r2SCAN+rVV10 on rev-vdW-DF2 geometries gives an ordered monolayer of the phosphonic acid C6H7O3P (R-PO(OH)2 → RPO3H* + ½ H2, R = phenyl) on unmodified RuAl (110) surface (3.19 × 10¹⁴ molecules/cm², 2 per cell) (remark: not checked against measurements; r2SCAN+rVV10's magnetism here may be an artefact) a work function of the uncoated surface of 4.81 eV. rev-vdW-DF2 predicts that an ordered monolayer of the alkyne C14H26 (R-C≡CH → RCC* + ½ H2, R = dodecyl) on bare (111)-oriented aluminum surface (4.15 × 10¹⁴ molecules/cm², 2 per cell) (remark: not checked against measurements) has a work function of the uncoated surface of 4.23 eV. optB88-vdW on rev-vdW-DF2 geometries predicts that an ordered monolayer of the carboxylic acid C19H38O2 (R-COOH → RCOO* + ½ H2, R = octadecyl) on bare (0001)-oriented ruthenium surface (3.97 × 10¹⁴ molecules/cm², 1 per cell) (remark: not checked against measurements; noisy by about 0.05 eV) has a work function of the uncoated surface of 5.32 eV. rev-vdW-DF2 predicts that an ordered monolayer of the phosphonic acid C11H25O4P (R-PO(OH)2 → RPO3H* + ½ H2, R = 11-hydroxyundecyl) on bare (111)-oriented iridium surface (5.24 × 10¹⁴ molecules/cm², 1 per cell) (remark: not checked against measurements) has a work function of the uncoated surface of 5.79 eV. rev-vdW-DF2 predicts that an ordered monolayer of the phosphonic acid C6H7O3P (R-PO(OH)2 → RPO3H* + ½ H2, R = phenyl) on clean tetragonal W<sub>2</sub>N(001) with the β-Mo<sub>2</sub>N structure (3.64 × 10¹⁴ molecules/cm², 2 per cell) (remark: not checked against measurements) has a work function of the uncoated surface of 4.23 eV. r2SCAN+rVV10 on rev-vdW-DF2 geometries gives an ordered monolayer of the thiol C18H38S (R-SH → RS* + ½ H2, R = octadecyl) on bare Cu(110) (3.72 molecules per nm², 1 per cell) (remark: not checked against measurements) a work function of the uncoated surface of 4.55 eV. optB88-vdW on rev-vdW-DF2 geometries predicts that an ordered monolayer of the phosphonic acid C8H19O3P (R-PO(OH)2 → RPO3* + H2, R = octyl) on unmodified NiAl (110) surface (3.46 × 10¹⁴ molecules/cm², 2 per cell) (remark: not checked against measurements; noisy by about 0.05 eV) has a work function of the uncoated surface of 4.89 eV. BEEF-vdW on rev-vdW-DF2 geometries gives an ordered monolayer of the thiol C11H24OS (R-SH → RS* + ½ H2, R = 11-hydroxyundecyl) on bare (111)-oriented gold surface (5.49 × 10¹⁴ molecules/cm², 2 per cell) (remark: not checked against measurements; without the herringbone reconstruction) a work function of the uncoated surface of 5.37 eV. r2SCAN+rVV10 on rev-vdW-DF2 geometries gives an ordered monolayer of the phosphonic acid C4H11O3P (R-PO(OH)2 → RPO3H* + ½ H2, R = butyl) on bare CoSi2(111), ending in a Si-Co-Si trilayer (3.28 molecules per nm², 2 per cell) (remark: not checked against measurements) a work function of the uncoated surface of 5.34 eV. optB88-vdW on rev-vdW-DF2 geometries predicts that an ordered monolayer of the phosphonic acid C18H39O3P (R-PO(OH)2 → RPO3H* + ½ H2, R = octadecyl) on unmodified TiN (100) surface (4.48 × 10¹⁴ molecules/cm², 2 per cell) (remark: not checked against measurements; noisy by about 0.05 eV) has a work function of the uncoated surface of 3.18 eV. BEEF-vdW on rev-vdW-DF2 geometries predicts that an ordered monolayer of the amine C4H11N (R-NH2 → RNH2*, R = butyl) on bare Ag(111) (3.97 molecules per nm², 2 per cell) (remark: not checked against measurements) has a work function of the uncoated surface of 4.67 eV. r2SCAN+rVV10 on rev-vdW-DF2 geometries predicts that an ordered monolayer of the amine C10H6F17N (R-NH2 → RNH2*, R = 1H,1H,2H,2H-perfluorodecyl) on bare (0001) surface of θ-TaN ending in an Ta layer (3.36 × 10¹⁴ molecules/cm², 1 per cell) (remark: not checked against measurements) has a work function of the uncoated surface of 5.25 eV. optB88-vdW on rev-vdW-DF2 geometries predicts that an ordered monolayer of the carboxylic acid C12H24O3 (R-COOH → RCOO* + ½ H2, R = 11-hydroxyundecyl) on bare Pt(111) (4.28 molecules per nm², 2 per cell) (remark: not checked against measurements; noisy by about 0.05 eV) has a work function of the uncoated surface of 5.99 eV. r2SCAN+rVV10 on rev-vdW-DF2 geometries gives an ordered monolayer of the carboxylic acid C8H8O2 (R-COOH → RCOO* + ½ H2, R = benzyl) on bare (110)-oriented tantalum surface (4.35 × 10¹⁴ molecules/cm², 2 per cell) (remark: not checked against measurements) a work function of the uncoated surface of 5.00 eV.